Calculated properties

Formula & Space group & Method & Result \\
\hline
monoclinic Y₅La₂ & C2/c & r²SCAN & Y–Y nearest-neighbor distance 3.52 Å; dNN(La–Y) 3.59 Å \\
triclinic C₁₃H₁₆I₂N₄O & P1̄ & r2SCAN+rVV10 & dNN(H–N) 1.02 Å; dNN(C–H) 1.07 Å; dNN(C–O) 1.22 Å; dNN(C–N) 1.34 Å; dNN(H–I) 2.47 Å \\
YPd6Au2 & P42/mnm & r²SCAN & Pd–Pd nearest-neighbor distance 2.77 Å; dNN(Pd–Au) 2.79 Å; dNN(Y–Pd) 2.85 Å \\
Mg5Pd4In & P4/mmm & r²SCAN & dNN(Mg–Pd) 2.72 Å; In–In nearest-neighbor distance 3.11 Å \\
monoclinic hafnium oxide & C2/m & r²SCAN & dNN(Hf–O) 1.91 Å \\
monoclinic Ga₂Co₄Sc₃ & C2/m & r²SCAN & Co–Co nearest-neighbor distance 2.27 Å; dNN(Co–Ga) 2.41 Å; dNN(Sc–Co) 2.51 Å \\
Mn & P4132 & r²SCAN & Mn–Mn nearest-neighbor distance 2.48 Å \\
cubic Os₇Sc₄Ge₆ & Im3̄m & r²SCAN & dNN(Os–Ge) 2.49 Å; dNN(Sc–Os) 2.88 Å \\
monoclinic Al₉Rh₃Ca₂ & C2/c & r²SCAN & dNN(Rh–Al) 2.55 Å; dNN(Ca–Al) 3.06 Å \\
rhombohedral Ba₂SrB₂O₆ & R3̄m & r²SCAN & dNN(B–O) 1.38 Å; dNN(Sr–O) 2.46 Å; dNN(Ba–O) 2.83 Å \\
monoclinic ZrPdBaTe₃ & P2₁/m & r2SCAN+rVV10 & dNN(Pd–Te) 2.67 Å; dNN(Zr–Te) 2.78 Å; dNN(Ba–Te) 3.43 Å \\
triclinic V₃Nb₂Fe₃Li₄O₁₆ & P1 & r2SCAN+U & dNN(Li–O) 1.80 Å; dNN(Nb–O) 1.91 Å; dNN(V–O) 1.93 Å; dNN(Fe–O) 1.95 Å \\
monoclinic RhMnCuO₆ & C2/c & r2SCAN+U & dNN(Mn–O) 1.87 Å; dNN(Rh–O) 1.90 Å; dNN(Cu–O) 1.96 Å \\
monoclinic TiTl₂LiBr₆ & C2/m & r2SCAN+U+rVV10 & dNN(Ti–Br) 2.57 Å; dNN(Li–Br) 2.63 Å; dNN(Tl–Br) 3.37 Å \\
cubic PbHgGdNa & F4̄3m & r²SCAN & dNN(Gd–Hg) 3.25 Å; dNN(Na–Hg) 3.25 Å; dNN(Na–Pb) 3.25 Å \\
tetragonal Mo₂AcSrO₈ & I4̄m2 & r2SCAN+U & dNN(Mo–O) 1.77 Å; dNN(Ac–O) 2.51 Å; dNN(Sr–O) 2.55 Å \\